tetragonal (P42/nmc) ZrO2 with Ca on 3.12% of the cation sites, compensating vacancies on 1.56% of the O sites and uncompensated vacancies on 3.12% of the O sites (stress-free, one quasi-random Zr31CaO61 cell) was studied in DFT (LDA) (remark: not checked against measurements), where its mean electronic dielectric constant equals 6.18.
ZrO2 in the tetragonal P42/nmc phase with 6.25% germanium substitution on the cation sublattice (coherent with the (111) plane of the polar phase at +2% biaxial strain, in its own most stable orientation, one SQS supercell (Zr30Ge2O64)) was studied in DFT-PBEsol (remark: not checked against measurements; the tetragonal cell is distorted, and is tetragonal only on average), where its mean electronic dielectric constant equals 5.44.
tetragonal (P42/nmc) Hf0.5Zr0.5O2:Be with Be at a cation-site fraction of 9.38% and compensating V_O at an O-site fraction of 4.69% (fully relaxed, single Zr15Hf14Be3O61 SQS) was studied in DFT-PBEsol (remark: not checked against measurements; the tetragonal cell is distorted, and is tetragonal only on average), where its mean electronic dielectric constant equals 5.09.
Within DFT-HSE06, monoclinic ZrO2, space group P21/c, doped with iron (12.5% of cation sites) and containing 3.12% compensating oxygen vacancies (fully relaxed, single Zr28Fe4O62 SQS) (remark: not checked against measurements) is found to have a mean electronic dielectric constant of 4.57.
Within DFT-HSE06, monoclinic HfO2, space group P21/c, doped with zinc (9.38% of cation sites) and containing 4.69% compensating oxygen vacancies (fully relaxed, single Hf29Zn3O61 SQS) (remark: not checked against measurements) is found to have a mean electronic dielectric constant of 4.16.
tetragonal (P42/nmc) HfO2:Sr with Sr at a cation-site fraction of 3.12% and compensating V_O at an O-site fraction of 1.56% (fully relaxed, single Hf31SrO63 SQS) was studied in DFT-PBEsol (remark: not checked against measurements; the tetragonal cell is distorted, and is tetragonal only on average), where its mean electronic dielectric constant equals 5.07.
Within DFT-HSE06, Hf0.5Zr0.5O2 in the tetragonal P42/nmc phase with 25% germanium substitution on the cation sublattice (fully relaxed, single Hf12Zr12Ge8O64 SQS) (remark: not checked against measurements; the tetragonal cell is distorted, and is tetragonal only on average; the cell is held, and may deform if free) is found to have a mean electronic dielectric constant of 4.37.
Ca-substituted polar orthorhombic Hf0.5Zr0.5O2 with Ca on 6.25% of cation sites and 3.12% of the O sites vacant to compensate it (fully relaxed, single Hf15Zr15Ca2O62 SQS) was studied in DFT (LDA) (remark: not checked against measurements), where its mean electronic dielectric constant equals 5.18.